DFT results

HfTaC2 (space group No. 166), neutral carbon vacancy (V_C), 28-site supercell by r2SCAN meta-GGA => density of states within about 0.4 eV of the Fermi energy 0.245 states/eV per atom
Ba4SSe3 (space group No. 166), neutral antisite selenium on the sulfur sublattice (Se_S), relative to the pure elements, supercell of 32 atoms by AM05 (remark: doubtful: it includes the strain energy of another functional's geometry) => E_form -0.02 eV
Pb3Sn2SeTe4 (space group I4/mmm), (110) surface, 6.3 Å film by optB88-vdW => EA 3.66 eV
TaTcIrAl (space group No. 216) by DFT-LDA => density of states within about 0.2 eV of the Fermi energy 0.055 states/eV per atom
TiRh3 (space group Pm-3m) by MS0 => density of states within about 0.4 eV of the Fermi energy 0.758 states/eV per atom
NaGdCoWO6 (space group P21), Li substituting for Co, 1 in 4 by r2SCAN meta-GGA => density of states within about 0.4 eV of the Fermi energy 0.144 states/eV per atom, electron spin polarization in an energy window around EF -96.25 %, total spin moment ms of the cell 38 Bohr magnetons, largest single-site spin moment (m_max) 6.928 Bohr magnetons
ZnCdHg2Te4 (space group P-42m) by Stillinger-Weber (force field) => Hill shear modulus 17.30 GPa, E_Hill 46.01 GPa, highest Γ-point phonon frequency of the simulation cell 248.9 cm^-1, energy of mixing ΔE_mix (reference states: ZnHg3Te4 and ZnCd3Te4, both in space group P-43m) -0.065 meV/atom, Poisson's ratio νH in the Hill approximation 0.330, longitudinal acoustic velocity (polycrystalline average) 3.123 km/s
La5Ir2 (space group No. 15), (001) face, 7.3 Å thick by optB88-vdW (remark: doubtful: it includes the strain energy of another functional's geometry) => γ_surf 1.21 J m⁻²
Pb3GeSn8S8Te2Se2 (space group No. 8) by DFT (PBEsol) => effective mass of electrons 0.55 m0
Ta3TiV6W2 (space group No. 160) by DFT (PBEsol) => density of states within about 0.4 eV of the Fermi energy 1.060 states/eV per atom, highest Γ-point phonon frequency of the simulation cell 394.6 cm^-1, energy of mixing ΔE_mix (reference states: Ta2V3W and Ti2V3W, both in space group R-3m) -0.563 meV/atom
Pt2Ni2Cu2Al9 (space group No. 156), neutral platinum vacancy (V_Pt) (site 1 of 2), 45-site supercell by DFT (PBEsol) => density of states within about 0.4 eV of the Fermi energy 0.226 states/eV per atom
NiCu2Al2 (space group No. 8) by optB86b-vdW (remark: doubtful: it includes the strain energy of another functional's geometry) => enthalpy of formation -0.32 eV/atom
HfS2Cl2 (space group No. 12) by MS2 => harmonic average of the effective mass of holes over crystal directions 2.741 m0
Na5InO4 (space group No. 59) by r2SCAN meta-GGA => calculated VBM–CBM gap 2.34 eV
PtAgBi6 (space group No. 148) by DFT (PBEsol) (remark: without LO-TO splitting) => maximum zone-center phonon frequency (no LO-TO splitting) 137 cm^-1
Cr2Rh3Zn (space group P4/mmm), (110) surface, 6.3 Å film by r2SCAN meta-GGA (remark: doubtful) => workfunction 4.53 eV
CoGaSn (space group No. 216), substitutional copper impurity at the gallium site (Cu_Ga), 1/8 substitution by DFT (PBEsol) => density of states within about 0.4 eV of the Fermi energy 0.696 states/eV per atom
Au5AgZn4 (space group No. 123) by r2SCAN meta-GGA => average volume per atom 16.0 Å3/atom
Nb4W2Mo3 (space group No. 164), (11-20) face, 4.5 Å thick by MACE-MPA-0 (machine-learned potential) => γ_surf 2.48 J m⁻²
H2CoO2 (space group No. 164) by PBEsol+DMFT => maximum long-time d-shell magnetic moment in the paramagnetic phase 2.876 Bohr magnetons, maximum short-time (τ = 0) d-shell moment 2.897 Bohr magnetons
LaCoSb2 (space group No. 129), (100) face, 8.7 Å thick by r2SCAN meta-GGA => γ_surf 0.88 J m⁻²
WTi3Mo2C6 (space group C2/m) by vdW-DF3-opt2 => calculated VBM–CBM gap 0.00 eV
Sr3Mg3Ga8 (space group No. 12), neutral antisite magnesium on the strontium sublattice (Mg_Sr) (site 1 of 2), relative to the pure elements, supercell of 28 atoms by MS-B86bl (remark: doubtful: it includes the strain energy of another functional's geometry) => E_form 1.73 eV
CdZn3Si2O8 (space group No. 44), substitutional germanium impurity at the silicon site (Ge_Si), 1/4 substitution by HSE06 hybrid DFT => calculated width of the largest electronic gap close to EF 3.269 eV, calculated energy gap between occupied and unoccupied states 3.269 eV